Simulation summary

According to PBEsol+DMFT, a neutral oxygen monovacancy (VO) (site 7 of 8) in triclinic Fe2MgP2O8 (P1) (26-atom supercell) has a largest long-lived d-shell local moment in the paramagnetic state of 3.875 μ_B and a highest instantaneous on-site magnetic moment of the d electrons of 3.893 μ_B.
At the DFT (LDA) level, a neutral silicon monovacancy (VSi) in orthorhombic K2SiAs2 (Ibam) (30-atom supercell, referenced to the pure elements) (remark: doubtful: it includes the strain energy of another functional's geometry) shows a ΔE_f of 2.93 eV.
According to DFT-PBEsol, substitutional vanadium on the zinc site in rocksalt ZnO (3.7% V substitution) (remark: doubtful: the moment doesn't fit the electron count, so bands are partly filled on this k-mesh) has a M_tot per cell of 2.333 μ_B and a highest spin moment of any atom of 1.895 μ_B.
At the DFT-r2SCAN level, a (110) slab of orthorhombic Sn2ZnAg6 (Immm) (5.7 Å slab) (remark: doubtful) shows a density of states N(E) averaged over approximately E_F ± 0.2 eV of 0.369 states/eV per atom.